Computed values

Task: estimate the r2SCAN+rVV10//rev-vdW-DF2 result for a NbSi2(10-11) slab [#181] (outer planes as cut: NbSi/Si/Si2/Si at depths of 0.0/0.5/1.2/1.8 Å) (remark: not checked against measurements).
Answer: surface formation energy (at mid-range chemical potentials) 2.56 J m⁻²

Task: estimate the r2SCAN on r2SCAN+rVV10 geometries result for a free-standing (010) film of 6 cation layers cut from monoclinic (P21/c) Hf0.5Zr0.5O2 (Hf and Zr in alternate planes, 2×1 cell, bare) (remark: not checked against measurements).
Answer: surface formation energy (mean of both faces) 1.46 J m⁻², energy with respect to the bulk monoclinic (P21/c) phase 404.6 meV per cation and magnitude of the vacuum-level offset between the two faces 0.02 eV

Task: estimate the r2SCAN on r2SCAN+rVV10 geometries result for an unsupported (100) nanosheet comprising 6 cationic layers of antipolar Pbca-ZrO2 (indexed on a 10.1 × 5.3 × 5.1 Å cell, with 2 × (O added as a peroxide) on each face per 27 Å² cell) (remark: not checked against measurements).
Answer: surface formation energy (mean of both faces, relative to the crystal and free O2 at 0 K) 2.09 J m⁻², relative energy (references: bulk monoclinic P21/c and free O2, 0 K) 622.8 meV per cation, ΔE_bulk of the parent phase relative to the m-phase (P21/c) 39.8 meV per cation, ΔE per O added as peroxide (from bare film + O2, ΔE < 0 favourable) 0.181 eV and magnitude of the vacuum-level offset between the two faces 0.00 eV

Q: What does r2SCAN+rVV10 give for a theta-Al2O3 (100) slab model (space group C2/m, 6 cation layers, no substrate) (indexed on a 11.8 × 2.9 × 5.6 Å cell, 2×1 cell, with 2 HCl taken up on each face per 33 Å² cell) (remark: not checked against measurements)?
A: The surface formation energy (mean of both faces, relative to the crystal and free HCl at 0 K) is 0.41 J m⁻², the excess energy over the bulk corundum-type α phase (space group R-3c) and isolated HCl at 0 K is 147.3 meV per cation, the energy of the crystal that it was cut from relative to the bulk α (corundum, R-3c) phase is 76.9 meV per cation and the ΔE per adsorbed HCl with respect to the clean film (negative when adsorption is favored) is -0.592 eV.

Task: estimate the r2SCAN+rVV10 result for an unsupported (211) nanosheet comprising 5 cationic layers of antipolar Pbca-HfO2 (indexed on a 10.0 × 5.2 × 5.0 Å cell, with 4 H2O taken up on each face per 89 Å² cell) (remark: this method missed its lab check).
Answer: surface formation energy (mean of both faces, relative to the crystal and free H2O at 0 K) 0.51 J m⁻² and ΔE per adsorbed H2O with respect to the clean film (negative when adsorption is favored) -1.572 eV

Task: estimate the RPBE on rescaled PBEsol geometries result for a Cu(320) slab [#225] (unreconstructed, vicinal to (110)) (remark: not checked against measurements).
Answer: surface formation energy 1.36 J m⁻²
Experiment gives Cu (Fm-3m) a mean surface energy of 1.65 J/m² (solid-vapour).

Q: What does r2SCAN+rVV10//rev-vdW-DF2 give for a Pt2Si(301) slab [#139] (outer planes as cut: Si/Pt/Pt/Si at depths of 0.0/0.3/1.0/1.3 Å, axes: 4.0 × 4.0 × 6.0 Å) (remark: not checked against measurements)?
A: The surface formation energy (at mid-range chemical potentials) is 2.15 J m⁻².

Q: What does RPBE//rev-vdW-DF2 give for an Al3Ni2(10-10) slab [#164] (outer planes as cut: Al/AlNi/AlNi/Al at depths of 0.0/1.2/2.3/3.5 Å, axes: 4.0 × 4.0 × 4.9 Å) (remark: not checked against measurements)?
A: The surface formation energy (at mid-range chemical potentials) is 1.44 J m⁻².

Q: What does one-shot HSE06 on r2SCAN+rVV10 orbitals and geometries give for an unsupported (11-20) slab of corundum-type α-Ga2O3 (space group R-3c) containing 2 cation layers (indexed on a 5.0 × 5.0 × 13.4 Å cell, bare) (remark: not checked against measurements; it may have no barrier to the lower form; only metastable)?
A: The surface formation energy (mean of both faces) is 1.47 J m⁻² and the energy relative to the bulk β (C2/m) phase is 957.9 meV per cation.

Q: What does r2SCAN+rVV10//rev-vdW-DF2 give for an AlPd(201) slab [#198] (outer planes as cut: Al/Al/Al/Pd at depths of 0.0/0.4/0.7/0.9 Å) (remark: not checked against measurements)?
A: The surface formation energy (at mid-range chemical potentials) is 2.01 J m⁻².

Task: estimate the r2SCAN+rVV10 on rescaled PBEsol geometries result for an Ir(100) slab [#225] (unreconstructed) (remark: not checked against measurements).
Answer: surface formation energy 3.53 J m⁻²

Task: estimate the RPBE on rescaled PBEsol geometries result for the (112) surface of TiN [Fm-3m] (unreconstructed, vicinal to N-ended (111), second lowest-energy edge termination in PBEsol at midway chemical potentials, whose least coordinated atom is Ti with 3 neighbours, with 1.3 fewer N atoms per period than the crystal and its terraces would have) (remark: not checked against measurements; a single point with large forces left, so relaxing it would change the energy).
Answer: surface formation energy (chemical potentials midway between the pure elements' limits) 2.44 J m⁻²

Task: estimate the LDA on r2SCAN+rVV10 geometries result for an unsupported 10-cation-layer slab model of the rutile (P42/mnm) TiO2 (001) surface (in-plane lattice relaxed, with areas as cut, bare) (remark: not checked against measurements).
Answer: surface formation energy (mean of both faces) 1.57 J m⁻² and magnitude of the vacuum-level offset between the two faces 0.00 eV

Task: estimate the r2SCAN+rVV10//rev-vdW-DF2 result for a Mo3Si(110) slab [#223] (outer planes as cut: Mo2/Si2/Mo2/Mo2 at depths of 0.0/0.9/1.7/2.6 Å) (remark: not checked against measurements).
Answer: surface formation energy (at mid-range chemical potentials) 3.22 J m⁻²

Task: estimate the r2SCAN+rVV10//rev-vdW-DF2 result for a TaAl3(102) slab [#139] (axes: 3.8 × 3.8 × 8.6 Å) (remark: not checked against measurements).
Answer: surface formation energy 2.61 J m⁻²

Task: estimate the r2SCAN+rVV10 result for a (11-20) slab in vacuum with 16 cation layers cleaved from bulk wurtzite AlN (space group P6_3mc) (bare) (remark: not checked against measurements).
Answer: surface formation energy (mean of both faces) 2.74 J m⁻², E − E_bulk(wurtzite, P63mc) 285.6 meV per cation and magnitude of the vacuum-level offset between the two faces 0.00 eV

Q: What does rev-vdW-DF2 give for a Ti5Si3(10-10) slab [#193] (outer planes as cut: Si2/Ti2/Ti2/Ti2Si2 at depths of 0.0/0.4/0.9/2.5 Å) (remark: not checked against measurements)?
A: The surface formation energy is 2.36 J m⁻².